r²SCAN+rVV10 run on ZrNbTe8 (110) (P4/mcc) finished: workfunction = 4.99 eV
DFT-PBEsol run on RbGaTe2 (I-42d) finished: mass density = 4.66 g/cm³, energy relative to competing phases = 40 meV/atom
DFT-r2SCAN run on TiTaAl2 (Pmmn) finished: majority-minus-minority spin polarisation of the current = 0.00 %, minimum plasma frequency over all directions = 3.05 eV, max. eigenvalue of the ωp tensor = 5.06 eV, bulk resistivity times mean free path, ρ0λ = 13.3 10⁻¹⁶ Ω m², best-axis ρλ product = 8.3 10⁻¹⁶ Ω m², resistivity–mean free path product along the least favorable axis = 21.7 10⁻¹⁶ Ω m²
HSE06, as a correction to r²SCAN+rVV10 run on Cd4(SH)S3Cl (001) (P21/m) finished: HSE06 E_vac − E_VBM at the most stable surface = 6.67 eV, electron affinity χ calculated with HSE06 = 4.06 eV
DFT-r2SCAN run on La2RhO4 (Cmce) finished: formation enthalpy = -2.70 eV/atom
r²SCAN+U run on MoSi2O7 (Cc) finished: G = 26 GPa, Young modulus = 55 GPa
DFT-r2SCAN run on Ba20OTe19 (P-1), (001) surface (remark: on (001), nearest to O) finished: H2 dissociation barrier relative to the adsorbed molecule at the r2SCAN level = 0.03 eV, TS energy for H2 bond scission calculated with the r2SCAN meta-GGA = -0.10 eV
DFT-r2SCAN run on Ca5Ta4O15 (P-3m1) finished: formation enthalpy = -3.24 eV/atom
DFT-r2SCAN run on HfFeSn (F-43m) finished: atomic volume = 20.0 Å^3/atom
r²SCAN+rVV10 run on AgInSeS (C2) finished: mass density = 5.40 g/cm³, cohesive energy of the solid = 3.42 eV/atom
r²SCAN+rVV10 run on Nb3WC4 (Pm-3m) finished: incompressibility = 335 GPa
r²SCAN+rVV10 run on V9Te8 (P1) finished: mass density = 6.40 g/cm³, energy relative to competing phases = 67 meV/atom, cohesive energy of the solid = 4.32 eV/atom